DFT results

compound & symmetry & case & theory & remark & result \\
\hline
Nowotny–Juza LiMgAs & - & neutral Mg antisite on the Li site (Mg_Li), 48-atom host supercell, chemical potentials taken from the elemental phases & vdW-DF2 & doubtful: it includes the strain energy of another functional's geometry & energy of formation 2.2 eV \\
rutile stannic oxide & - & In-on-Sn substitution (In_Sn), biaxial ε∥ = +3% on (001), doping level 1/8 & WC & - & energy of substitution 1.9 eV \\
WSSe & #164 & 2D slab, 1 ML & PBE+D3(BJ) & doubtful & electron affinity χ 3.9 eV \\
Li6NiCl8 & Fm-3m & Zn substituting for Li, 8.33% Zn & DFT-PBE & - & a-axis lattice constant 10.29 Å; average nearest-neighbor distance at the 6-coordinate dopant site 2.486 Å; volumetric strain based on volume per atom 0.377 % \\
BiSbSe3 & #160 & - & PBE+D3(BJ) & - & G_Hill 25.30 GPa; Young's modulus E in the Hill approximation 62.77 GPa; C11 89.92 GPa; C12 24.62 GPa; C13 25.58 GPa; C33 47.59 GPa \\
La4N2S3 & Pnnm & (100) surface, 6.8 Å film & DFT-PBE & - & electron affinity χ 3.2 eV \\
Mo2Fe & - & (001) film, about 13 Å thick ({110} on the underlying cubic axes) & PW91 & - & vacuum work function 5.0 eV \\
tin carbide & #186 & neutral C vacancy (V_C) (site 2 of 3), Sn-rich environment, 36 atoms per supercell & rVV10 & doubtful: it includes the strain energy of another functional's geometry & energy of formation 2.0 eV \\
InGaAsSb & #156 & (11-20)-oriented surface, 4.4 Å slab & DFT-PBE & - & ionization potential 5.2 eV \\
Sn3GeSi2N8 & #6 & neutral Si vacancy (V_Si) (site 1 of 2), simulation box of 28 atoms & LAK & doubtful: the moment doesn't fit the electron count, so bands are partly filled on this k-mesh & total magnetic moment per cell 3.499 μ_B; largest on-site spin moment 0.847 μ_B \\
WGeSi & #63 & (001)-oriented surface, 11.5 Å slab & DFT-PBEsol & - & electronic density of states near the Fermi level (within about 0.2 eV) 0.631 states/eV per atom \\
PtNiGe2 & #26 & (010)-oriented surface, 6.0 Å slab & DFT-PBE & doubtful: it includes the strain energy of another functional's geometry & surface energy σ 1.6 J/m2 \\
W2Re & - & thin (001)-oriented layer, roughly 13 Å in thickness, corresponding to a {110} face of the cubic parent & DFT-r2SCAN & - & vacuum work function 5.0 eV \\
Mn2AuAl & Pmmm & (110) surface, 6.7 Å film & DFT-PBE & - & vacuum work function 4.5 eV \\
CsRbGa2S4 & #5 & - & DFT-r2SCAN & - & enthalpy of mixing ΔH_mix from the C2/c end members CsGaS2 and RbGaS2 3.992 meV atom⁻¹ \\
In3Al2As4Sb & #8 & (010)-oriented surface, 4.3 Å slab & HSE06+D3(BJ) & - & calculated energy gap 2.3 eV \\